First-principles data

With MACE-MPA-0 (machine-learned potential), we obtain for ZnCdHgO₃ [C2/m] (remark: doubtful: the cell and its end members may not have kept one structure) a mixing energy relative to Cd₂HgO₃ and Zn₂HgO₃ in the R3̄m structure of 27.57 meV atom⁻¹.

Calculations on Zn₃CdHg₂O₆ [Cm] with HSE06 hybrid DFT yield a mixing energy relative to Cd₂HgO₃ and Zn₂HgO₃ in the R3̄m structure of 20.20 meV atom⁻¹.